CH adsorbed on Co(0001), lateral cell area: 0.85 nm²; rev-vdW-DF2 (remark: not checked against measurements); mean formation energy per adsorbate (18.8 per nm², against CH4(g) and H2(g)): 1.38 eV
a-TiO₂ with a surface OH coverage of 4.1 per nm², reaction O-H* + HfCp2Cl2 → O-Hf(C5H5)Cl2* + CpH (with further changes of bonds; HfCp2Cl2 = dichlorobis(cyclopentadienyl)hafnium), slab cell with a surface area of 1.46 nm²; rev-vdW-DF2//r2SCAN+rVV10 (remark: not checked against measurements; one patch of a glass that a learned potential made); reaction energy (from the separated reactants to the adsorbed products): -0.81 eV
gaseous 1-C4F8, name: octafluoro-1-butene; ωB97M-V//ωB97X-D3(BJ) (remark: not checked against measurements); anion vertical detachment energy: 2.15 eV
amorphous InGaZnO4 (cooled at 270 K/ps), Ga atom (bonded to 4 O; 3.01 Å from the defect) at an O vacancy holding one H (charge +1; as H on metal; the missing O was bonded to 2 In and 1 Ga; nearest metals Ga at 1.9 Å, In at 2.1 Å, In at 2.5 Å, Ga at 3.5 Å and In at 3.5 Å); LAK on r2SCAN geometries (remark: such values missed their lab check; a learned potential made the glass); quadrupole coupling C_Q of ⁷¹Ga: 19.6 MHz